With HSE06 hybrid DFT, we obtain for Y_Hf–C_O in monoclinic hafnium(IV) oxide (P21/c, no. 14) (charge 0, spin 1/2, on the O site with 3 Hf at a mean 2.08 Å, about C1 symmetry, nucleus: C with 1 O at 1.47 Å, 2 Hf at 2.14 to 2.23 Å and 1 Y at 2.83 Å, part of the defect and with the most spin) an A_iso(¹³C) of 78.8 MHz, a ¹³C anisotropic hyperfine parameter b (A∥ = a + 2b) of 64.7 MHz, a spin-up minus spin-down electron count in the atom's Voronoi cell of 0.723 electrons, a s-projected spin magnetization within the atom's PAW sphere of 0.023 electrons and a PAW-sphere p spin population of the atom of 0.348 electrons. Calculations on the Mg-doped Σ5 (001) twist grain boundary of fcc Rh (1.38 at/nm² of solute) with r2SCAN meta-GGA (remark: this method missed its lab check) yield a strongest-binding-site segregation energy, relative to the most stable site in bulk Rh (negative if bound) of -0.42 eV. Calculations on a Pb_Ge center in α-quartz germanium(IV) oxide (chemical potentials referenced to the elemental phases) with r²SCAN with HSE06 band edges (remark: not converged with the cell's size; not checked against measurements) yield a defect formation energy E^f for a mid-gap Fermi level of 3.61 eV and a favored charge state for the Fermi level at the gap center of 0.00 e. Calculations on a Pt monomer at a close-packed step on V(110) with transition-state theory on RPBE with PBEsol's prefactor (remark: the same calculation in r2SCAN+rVV10 missed its lab check on barriers) yield a hopping rate per path along the step edge, at its foot, at 25 °C of 120000 s⁻¹, a hopping rate per path along the step edge, at its foot, at 100 °C of 3.4e+06 s⁻¹, a hopping rate per path along the step edge, at its foot, at 250 °C of 1.4e+08 s⁻¹ and a hopping rate per path along the step edge, at its foot, at 400 °C of 1.1e+09 s⁻¹. With r²SCAN on r²SCAN+rVV10 geometries, we obtain for 2H-MoTe2 (P63/mmc) with V on 12.5% of the Mo sites (1.6×10²¹ cm⁻³) (bulk layered crystal, periodic array of neutral dopants, at the undoped r2SCAN+rVV10 lattice, no spin-orbit coupling) (remark: not checked against measurements; the band is ill-defined at some k-points) a Bloch spectral weight of the unfolded band at the Fermi level E_F of 70 %, a projection of the band onto V atoms at the Fermi surface of 20 % and a projected weight of the undoped band on the atom to be replaced, at the Fermi surface of 10 %. With RPBE-D3//r²SCAN+rVV10, we obtain for O3 on the GaN(0001) surface with three Cl atoms per four top-layer Ga (intact molecule, surface coverage 0.95 nm^-2) (remark: not checked against measurements; distant slab atoms move, so it may depend on the cell's size; the slab has an unscreened polarization field; at best metastable, as a reacted form is lower in r2SCAN+rVV10) a binding energy to the surface (negative if bound) of 0.12 eV. Calculations on an N vacancy with added H and F near the interface of Al2O3 on GaN(0001) (1.5 Å from the Al2O3/Ga-face GaN(0001) interface (interface 1), on the GaN side) with HISS (remark: one site in one model; one charge is only metastable; the same calculation in HSE06 missed its lab check) yield a Fermi level position above the GaN VBM where the stable charge state changes between +1 and 0 of 4.12 eV and a Fermi level position above the GaN VBM where the stable charge state changes between -1 and -2 of 4.33 eV. Calculations on the activated complex in the gas-phase protolytic reaction between Mo(NH2)2F4 and NH3 that yields Mo(NH2)3F3 and HF (on the S = 0 spin surface) with ωB97X-D3(BJ) yield an imaginary frequency ν‡ (absolute value) of 212 cm-1 and a sum of Hirshfeld atomic charges Σq over the fragment from reactant 1 of -0.06 e. Calculations on an O atom (bonded to 2 Ga and 1 Zn at 1.89 to 1.94 Å) in amorphous mixed oxide of indium, gallium and zinc in the atomic proportions 1:3:6 (defect-free, melt-quenched sample 6) with LAK on r²SCAN geometries (remark: such values missed their lab check; a learned potential made the glass) yield a C_Q(¹⁷O) of 5.24 MHz. With r²SCAN molecular dynamics, we obtain for the recoil ejection of W from the surface of clean W(110) + 3.5 O/nm² (surface-normal outward recoil, W with 10 W-W / 1 W-O bonds to the surface, 1.15 Å below the topmost atom, lateral cell 0.85 nm², 0 K) (remark: not checked against measurements; the free atom's calculated spin isn't the real one's) an estimated outward kinetic energy E_k retained by the tungsten atom after ejection by a recoil of 12.17 eV of 0.26 eV, an estimated outward kinetic energy E_k retained by the tungsten atom after ejection by a recoil of 13.54 eV of 0.36 eV, an estimated outward kinetic energy of the ejected WO after a recoil of 14.28 eV of 0.66 eV and an estimated outward kinetic energy E_k retained by the tungsten atom after ejection by a recoil of 15.07 eV of 0.24 eV. Calculations on P segregated at the Σ7 (321)[-111] symmetric tilt grain boundary in fcc Cu (solute coverage of one atom per 0.96 nm²) with r2SCAN meta-GGA (remark: this method missed its lab check) yield a min E_seg vs. substitutional solute in bulk Cu (E_seg < 0: segregation favored) of -0.90 eV. Calculations on an O vacancy with added H and OH near the interface of SiO2 on Si0.75Ge0.25(001) strained to Si (z = 0.3 Å into Si0.75Ge0.25, with z = 0 at interface 1) with HSE06 hybrid DFT (remark: one site in one model) yield a net spin magnetic moment in charge state 0 of 0.00 μB.